Simulation summary

With PET-OMAD-S (machine-learned potential), we obtain for a (112̄0)-oriented Be₂Cd₂HgTe₅ surface (R3m, rhombohedral) (6.4 Å thin film) a surface energy of 0.22 J/m².

Calculations on a (112̄0)-oriented Pb₄SnS₂Se₃ surface (R3̄m, rhombohedral) (4.3 Å thin film) with SevenNet-0 (machine-learned potential) yield a surface energy of 0.14 J/m².